Relaxed structures from a DFT study of Cu on In's site at the P core of the perfect 60° dislocation in InP (F-43m)

They can include metastable forms and reference structures, such as a clean host or a free molecule. Learned potentials proposed many of the starting structures, and made any amorphous part.

The defect in the dipole's cell (CuIn287P288), relaxed in r2SCAN:
576
Lattice="19.6787 -20.5315 -0.9592 23.5939 20.5315 0.4259 0 0 16.707" pbc="T T T"
P 25.756 -0.472 -0.333
In 19.041 -2.974 -0.051
P 23.928 -3.85 -0.048
In 26.34 -2.99 -0.046
P 21.708 -7.259 0.133
P 29.087 -7.186 0.146
In 24.115 -6.412 0.099
P 16.696 -3.877 0.056
P 31.572 -3.564 0.098
P 21.54 -17.539 0.19
In 24.009 -16.688 0.157
P 24.149 -14.112 0.21
In 26.596 -13.286 0.207
P 26.646 -10.689 0.19
In 21.779 -9.822 0.201
In 29.073 -9.801 0.224
In 16.902 -6.42 0.216
In 31.514 -6.221 0.198
In 16.817 -16.68 0.259
P 16.953 -14.125 0.331
In 19.35 -13.243 0.256
P 19.378 -10.685 0.262
P 11.51 -0.675 0.334
In 14.622 -9.854 0.396
P 14.547 -7.324 0.411
In 34.203 -2.888 0.407
P 12.24 -10.707 0.532
In 12.074 -3.13 0.494
In 9.804 -6.572 0.628
P 42.177 -0.466 0.563
In 37.482 0.441 0.607
P 35.008 -0.412 0.689
P 7.403 -7.325 0.755
P 9.771 -4.077 0.772
P 38.007 2.962 0.762
In 5.377 -2.934 0.894
In 33.451 4.065 0.936
In 35.857 7.307 0.885
P 33.442 6.571 0.996
P 6.115 -0.456 1.072
In 8.643 0.426 1.057
In 1.378 0.454 1.056
P 31.093 3.18 1.065
In 31.015 10.692 1.098
P 9.242 2.934 1.187
In 28.661 7.354 1.17
P 28.619 9.878 1.201
In 11.807 3.628 1.299
P 11.781 6.272 1.267
P 26.312 6.423 1.302
In 14.191 7.223 1.33
P 14.21 9.837 1.263
P 21.488 9.818 1.34
In 16.646 10.68 1.327
In 23.886 10.697 1.302
P 16.726 13.264 1.327
P 23.953 13.252 1.337
In 26.347 14.158 1.283
In 26.447 3.879 1.358
P 19.12 6.398 1.389
In 21.524 7.258 1.372
In 19.173 14.099 1.363
P 19.405 16.661 1.428
P 26.556 16.703 1.372
In 21.867 17.552 1.425
P 16.866 2.967 1.462
P 24.107 2.959 1.474
In 19.271 3.835 1.484
P 14.972 -0.54 1.568
P 22.157 -0.463 1.738
P 29.319 -0.417 1.724
In 17.303 0.424 1.68
In 24.522 0.426 1.721
In 22.657 -2.991 2.015
In 31.424 0.859 2.034
P 20.273 -3.85 2.058
P 27.674 -3.802 2.08
In 15.509 -3.01 2.143
In 30.116 -2.893 2.125
P 25.371 -7.25 2.199
In 20.485 -6.403 2.216
In 27.792 -6.381 2.217
P 17.949 -17.568 2.336
In 20.373 -16.665 2.282
P 20.53 -14.104 2.337
In 22.951 -13.245 2.298
P 22.992 -10.675 2.289
P 30.277 -10.717 2.326
In 25.415 -9.829 2.27
P 18.104 -7.274 2.306
P 32.728 -7.155 2.309
In 15.81 -13.237 2.432
In 18.19 -9.823 2.356
P 15.807 -10.698 2.474
In 13.363 -6.502 2.522
In 35.201 -6.384 2.453
P 35.392 -3.805 2.502
In 11.04 -9.891 2.631
P 13.238 -3.985 2.551
In 37.912 -2.986 2.559
P 10.999 -7.38 2.695
P 38.581 -0.482 2.685
In 41.041 0.432 2.653
In 34.056 0.682 2.819
In 6.28 -6.434 2.862
In 8.765 -3.149 2.91
In 36.955 3.925 2.865
P 6.369 -3.902 2.982
P 34.562 3.164 3.001
P 37.014 6.453 2.958
In 32.259 7.377 3.099
P 9.531 -0.707 3.227
P 2.489 -0.431 3.157
In 4.974 0.451 3.157
P 5.497 2.989 3.227
In 29.917 4.048 3.166
P 29.869 6.556 3.245
P 32.216 9.889 3.169
In 7.999 3.802 3.265
P 8.109 6.387 3.281
In 10.569 7.194 3.34
In 27.445 10.729 3.301
In 13.003 10.752 3.336
P 13.146 2.857 3.414
P 15.455 6.38 3.434
In 25.115 7.283 3.395
P 17.863 9.817 3.421
P 25.068 9.832 3.384
In 20.284 10.672 3.43
P 20.364 13.237 3.448
P 27.478 13.265 3.362
In 22.782 14.118 3.432
In 13.565 0.283 3.501
P 27.645 3.01 3.453
In 15.561 3.794 3.517
P 22.737 6.398 3.463
In 17.877 7.242 3.467
P 23.016 16.673 3.505
In 25.443 17.592 3.469
P 20.519 2.97 3.591
In 22.898 3.845 3.551
P 18.559 -0.454 3.805
P 25.752 -0.471 3.847
In 20.928 0.429 3.801
In 28.072 0.499 3.774
P 23.925 -3.851 4.131
In 19.055 -2.975 4.134
In 26.337 -2.99 4.132
P 16.713 -3.879 4.25
P 21.707 -7.26 4.312
P 29.088 -7.186 4.323
In 24.115 -6.415 4.278
P 31.573 -3.564 4.274
P 21.527 -17.535 4.37
In 16.821 -16.681 4.437
In 23.986 -16.663 4.356
P 24.143 -14.094 4.392
In 26.585 -13.254 4.402
In 19.353 -13.244 4.435
P 19.378 -10.684 4.442
P 26.643 -10.667 4.372
In 21.781 -9.824 4.38
In 29.077 -9.801 4.401
In 16.905 -6.419 4.398
In 31.515 -6.221 4.374
P 11.401 -0.645 4.399
P 16.956 -14.125 4.51
In 14.623 -9.855 4.577
P 14.552 -7.327 4.598
In 12.05 -3.093 4.637
In 34.205 -2.888 4.584
P 12.237 -10.7 4.703
P 42.154 -0.465 4.739
In 9.815 -6.607 4.812
In 37.489 0.44 4.782
P 7.404 -7.333 4.93
P 35.013 -0.413 4.865
P 38.011 2.962 4.938
P 9.785 -4.117 4.972
In 5.349 -2.932 5.086
In 33.452 4.066 5.111
In 35.856 7.313 5.059
In 1.339 0.463 5.242
P 31.094 3.18 5.24
P 33.442 6.572 5.171
P 6.05 -0.449 5.284
In 8.579 0.393 5.306
In 28.66 7.351 5.347
In 31.013 10.684 5.274
P 9.218 2.906 5.366
P 11.775 6.265 5.443
P 14.207 9.833 5.439
P 28.616 9.874 5.377
In 11.791 3.622 5.47
In 26.446 3.877 5.536
P 26.311 6.421 5.479
In 14.188 7.217 5.505
In 21.52 7.254 5.548
P 21.485 9.815 5.517
In 16.644 10.678 5.504
In 23.883 10.694 5.479
P 23.947 13.25 5.515
P 16.724 13.261 5.504
In 19.171 14.098 5.538
In 26.341 14.152 5.462
P 16.858 2.962 5.638
P 19.116 6.393 5.565
P 19.402 16.66 5.602
P 26.538 16.7 5.555
In 21.863 17.549 5.598
P 14.922 -0.545 5.704
P 24.105 2.958 5.652
In 19.265 3.829 5.659
In 17.263 0.414 5.839
P 22.155 -0.464 5.93
P 29.32 -0.417 5.9
In 24.521 0.426 5.905
P 20.274 -3.849 6.247
In 22.659 -2.992 6.198
In 31.427 0.857 6.201
P 27.675 -3.803 6.255
In 15.489 -3.002 6.313
In 30.117 -2.894 6.301
P 25.372 -7.251 6.379
In 20.484 -6.403 6.397
In 27.793 -6.382 6.394
P 17.948 -17.57 6.517
In 20.372 -16.666 6.471
P 20.531 -14.105 6.518
In 22.951 -13.245 6.489
P 22.993 -10.675 6.471
P 30.276 -10.721 6.503
In 18.188 -9.82 6.536
In 25.416 -9.829 6.461
P 18.101 -7.269 6.492
P 32.728 -7.158 6.486
In 15.81 -13.236 6.61
In 35.201 -6.385 6.63
P 15.806 -10.696 6.656
In 13.352 -6.482 6.691
P 13.208 -3.961 6.708
P 35.392 -3.806 6.679
In 37.913 -2.988 6.737
In 11.043 -9.901 6.812
In 41.037 0.43 6.84
P 11.002 -7.391 6.886
P 38.578 -0.483 6.864
In 6.276 -6.446 7.035
In 34.058 0.682 6.993
In 36.956 3.926 7.039
In 8.756 -3.168 7.091
P 37.013 6.454 7.132
P 6.361 -3.912 7.155
P 34.562 3.165 7.177
P 2.438 -0.43 7.339
In 29.918 4.045 7.342
In 32.26 7.373 7.276
P 32.216 9.884 7.345
P 9.523 -0.726 7.45
In 4.899 0.466 7.353
P 5.481 2.993 7.409
In 7.985 3.81 7.442
P 29.869 6.553 7.421
P 8.104 6.391 7.458
In 10.568 7.189 7.52
In 13.002 10.749 7.513
In 27.441 10.724 7.478
P 27.473 13.26 7.539
P 13.138 2.854 7.584
P 27.646 3.009 7.629
P 15.45 6.378 7.611
P 22.732 6.393 7.639
In 17.873 7.238 7.643
In 25.111 7.279 7.571
P 17.859 9.813 7.598
P 25.064 9.827 7.561
In 20.279 10.668 7.606
P 20.357 13.233 7.625
In 22.774 14.114 7.61
In 13.553 0.28 7.659
In 15.551 3.794 7.691
In 22.892 3.838 7.727
P 22.999 16.669 7.682
In 25.42 17.588 7.651
P 20.511 2.965 7.767
P 18.51 -0.453 7.985
P 25.758 -0.472 8.025
In 20.894 0.422 7.981
In 28.076 0.499 7.951
P 23.93 -3.85 8.309
In 19.035 -2.971 8.312
In 26.341 -2.991 8.31
P 16.684 -3.862 8.433
P 21.71 -7.26 8.489
P 29.088 -7.19 8.499
In 24.116 -6.413 8.456
P 31.573 -3.566 8.451
P 21.531 -17.538 8.555
In 16.818 -16.684 8.615
In 23.998 -16.681 8.564
P 24.146 -14.107 8.578
In 26.595 -13.286 8.606
In 19.352 -13.245 8.613
P 19.379 -10.686 8.618
P 26.646 -10.689 8.556
In 21.78 -9.823 8.558
In 29.074 -9.806 8.58
In 16.894 -6.406 8.579
In 31.514 -6.223 8.551
P 11.406 -0.626 8.586
P 16.955 -14.128 8.686
In 14.619 -9.842 8.754
P 14.538 -7.309 8.773
In 12.03 -3.079 8.804
In 34.205 -2.888 8.761
P 12.239 -10.706 8.884
P 42.152 -0.468 8.926
In 9.809 -6.603 8.993
P 35.009 -0.413 9.041
In 37.485 0.44 8.96
P 7.401 -7.339 9.105
P 38.008 2.962 9.115
P 9.769 -4.111 9.167
In 35.859 7.308 9.237
In 5.338 -2.943 9.258
In 33.452 4.065 9.288
P 33.443 6.571 9.349
In 8.469 0.438 9.436
P 31.094 3.18 9.418
In 31.013 10.678 9.449
P 5.989 -0.446 9.451
In 1.339 0.461 9.451
P 9.199 2.912 9.538
In 28.659 7.347 9.523
In 11.774 3.603 9.637
P 11.769 6.253 9.624
P 14.205 9.828 9.617
P 28.615 9.87 9.552
In 26.333 14.15 9.639
In 26.445 3.875 9.711
P 19.111 6.386 9.741
P 26.309 6.418 9.655
In 14.181 7.212 9.682
In 21.515 7.248 9.724
P 21.48 9.809 9.693
In 16.642 10.674 9.681
In 23.878 10.69 9.655
P 23.94 13.245 9.69
P 16.722 13.258 9.681
In 19.169 14.095 9.718
P 26.524 16.697 9.728
P 16.845 2.959 9.815
P 24.104 2.956 9.827
In 19.257 3.821 9.836
P 19.399 16.658 9.782
In 21.859 17.548 9.783
P 14.83 -0.524 9.943
In 17.213 0.407 10.03
P 22.152 -0.467 10.095
P 29.322 -0.418 10.077
In 24.518 0.424 10.076
P 20.272 -3.851 10.414
P 27.677 -3.804 10.433
In 22.657 -2.993 10.371
In 31.427 0.858 10.381
In 15.474 -2.979 10.506
In 30.118 -2.894 10.478
P 22.993 -10.675 10.647
In 25.416 -9.828 10.633
P 25.373 -7.25 10.554
In 20.485 -6.404 10.571
In 27.794 -6.383 10.57
P 17.946 -17.571 10.695
In 20.37 -16.668 10.651
P 20.529 -14.106 10.695
In 22.949 -13.244 10.666
P 30.275 -10.725 10.679
In 18.189 -9.823 10.71
P 18.103 -7.273 10.659
P 32.727 -7.159 10.663
In 15.809 -13.237 10.784
P 15.806 -10.697 10.826
In 35.199 -6.386 10.807
In 13.34 -6.475 10.873
P 13.188 -3.941 10.886
P 35.391 -3.807 10.856
In 37.911 -2.988 10.916
In 11.042 -9.906 10.988
P 38.575 -0.483 11.043
In 41.033 0.43 11.023
P 10.995 -7.396 11.064
In 6.26 -6.463 11.206
In 34.058 0.682 11.172
In 36.955 3.924 11.217
P 6.293 -3.94 11.342
In 8.674 -3.199 11.282
P 37.013 6.452 11.311
P 34.561 3.165 11.355
P 2.47 -0.438 11.527
In 29.917 4.045 11.518
In 32.258 7.373 11.453
P 32.213 9.884 11.524
P 9.343 -0.707 11.583
In 4.976 0.412 11.626
P 5.507 2.96 11.599
P 29.868 6.553 11.598
In 8.038 3.713 11.706
P 8.116 6.328 11.652
In 10.558 7.183 11.7
In 25.108 7.274 11.747
P 25.058 9.821 11.737
In 13 10.747 11.69
In 27.434 10.713 11.652
P 27.459 13.245 11.712
P 13.114 2.909 11.797
P 27.645 3.009 11.805
P 15.45 6.381 11.789
P 22.73 6.39 11.815
In 17.876 7.238 11.821
P 17.86 9.813 11.775
In 20.28 10.668 11.784
P 20.359 13.232 11.802
In 22.777 14.113 11.789
In 25.428 17.591 11.838
P 20.51 2.964 11.943
In 15.561 3.801 11.876
In 22.891 3.836 11.903
P 23.005 16.668 11.862
In 13.563 0.394 11.965
P 18.523 -0.459 12.142
In 20.902 0.422 12.147
In 28.074 0.498 12.126
P 25.756 -0.473 12.198
P 23.928 -3.851 12.482
In 19.044 -2.976 12.484
In 26.34 -2.991 12.485
P 11.222 -0.756 12.547
In 24.116 -6.414 12.631
P 16.697 -3.876 12.591
P 31.574 -3.565 12.628
P 21.534 -17.542 12.73
In 24.002 -16.678 12.72
P 24.148 -14.104 12.75
P 26.646 -10.682 12.726
In 21.78 -9.823 12.733
P 21.709 -7.26 12.664
P 29.088 -7.189 12.676
In 16.899 -6.42 12.748
In 31.515 -6.222 12.728
In 16.817 -16.682 12.792
In 26.597 -13.275 12.759
In 19.35 -13.245 12.788
P 19.378 -10.686 12.793
In 29.075 -9.804 12.754
P 16.953 -14.127 12.862
In 14.619 -9.851 12.924
P 14.542 -7.319 12.938
In 34.204 -2.888 12.938
In 11.973 -3.208 13.011
P 12.238 -10.706 13.062
P 42.157 -0.467 13.104
In 37.484 0.44 13.139
In 9.789 -6.64 13.172
P 35.009 -0.413 13.22
P 7.38 -7.347 13.284
P 9.702 -4.148 13.339
P 38.007 2.962 13.293
In 5.312 -2.882 13.448
In 35.857 7.308 13.414
In 33.451 4.065 13.465
P 33.441 6.571 13.526
P 6.27 -0.535 13.57
In 1.35 0.451 13.623
P 31.093 3.181 13.595
In 31.004 10.672 13.629
Cu 9.553 0.356 13.665
P 9.291 2.688 13.718
In 28.656 7.345 13.701
P 28.608 9.867 13.73
P 11.781 6.284 13.805
P 26.307 6.417 13.832
P 14.209 9.837 13.794
In 23.88 10.689 13.834
In 26.339 14.144 13.819
In 11.729 3.651 13.856
In 26.445 3.874 13.888
P 19.114 6.389 13.919
In 14.192 7.223 13.865
In 21.518 7.25 13.902
P 21.482 9.81 13.871
In 16.645 10.68 13.858
P 23.945 13.243 13.869
P 16.725 13.263 13.858
In 19.172 14.098 13.894
P 26.529 16.684 13.911
P 16.853 2.959 13.994
P 24.104 2.956 14.004
In 19.263 3.825 14.014
P 19.402 16.66 13.959
In 21.864 17.549 13.96
P 14.877 -0.539 14.09
In 17.248 0.408 14.184
P 22.155 -0.466 14.266
P 29.32 -0.418 14.253
In 24.52 0.424 14.251
In 22.658 -2.993 14.545
P 20.273 -3.851 14.59
P 27.675 -3.803 14.609
In 31.425 0.858 14.558
P 25.372 -7.25 14.73
In 20.485 -6.404 14.746
In 27.793 -6.382 14.747
In 15.478 -3.016 14.655
In 30.117 -2.894 14.655
In 20.371 -16.666 14.819
In 22.949 -13.244 14.835
P 22.993 -10.674 14.822
In 25.416 -9.828 14.806
P 18.104 -7.275 14.835
P 32.728 -7.156 14.84
P 17.946 -17.569 14.87
P 20.528 -14.105 14.87
P 30.276 -10.716 14.858
In 18.189 -9.824 14.885
In 15.808 -13.236 14.96
P 15.806 -10.697 15.001
In 13.351 -6.501 15.043
In 35.201 -6.384 14.984
P 35.392 -3.805 15.034
P 13.202 -3.975 15.064
In 37.913 -2.987 15.093
In 11.041 -9.906 15.168
P 10.997 -7.396 15.241
P 38.577 -0.482 15.221
In 41.036 0.43 15.198
In 34.055 0.682 15.349
In 6.294 -6.405 15.393
In 8.784 -3.011 15.427
In 36.954 3.924 15.394
P 6.402 -3.874 15.493
P 34.56 3.165 15.532
P 37.012 6.452 15.488
In 5.07 0.397 15.602
In 32.258 7.373 15.631
P 9.765 -0.603 15.712
P 2.527 -0.442 15.681
P 5.527 2.956 15.744
In 8.055 3.723 15.727
In 29.917 4.046 15.696
P 32.213 9.884 15.701
P 8.121 6.335 15.796
P 29.868 6.553 15.776
In 27.449 10.736 15.833
P 13.145 2.86 15.943
In 10.561 7.196 15.874
In 25.115 7.284 15.925
P 25.071 9.834 15.915
In 13.002 10.751 15.868
P 27.492 13.273 15.893
P 27.645 3.01 15.983
P 15.457 6.382 15.968
P 22.737 6.397 15.993
In 17.879 7.242 15.999
P 17.863 9.817 15.952
In 20.283 10.672 15.961
P 20.363 13.236 15.979
In 22.78 14.117 15.965
P 23.011 16.671 16.039
In 25.435 17.597 16.006
In 13.627 0.3 16.13
P 20.516 2.967 16.12
In 15.554 3.798 16.052
In 22.896 3.842 16.08
P 18.532 -0.454 16.316
In 20.91 0.424 16.319
In 28.075 0.499 16.303
